DFT results

| formula | space group | functional | refractive index at 589 nm (at 32° from a) | refractive index at 589 nm (along b) | refractive index at 589 nm (at 50° from c) |
|---|---|---|---|---|---|
| Na2Ag2HgCl6 | #12 | r²SCAN+rVV10 shifted to the HSE06 gap | 1.93 | 2.02 | 2.03 |